First-principles data

At the r²SCAN level, DyThNi4 intermetallic in Pmmm (remark: 4f moments left out; the magnetic order is undecided) shows an energy change from FM to the most stable non-FM ordering of -2.3 meV per magnetic atom.
According to r²SCAN, TiV2 in P6/mmm (remark: the magnetic order is undecided) has an energy change from FM to the most stable non-FM ordering of 3 meV per magnetic atom.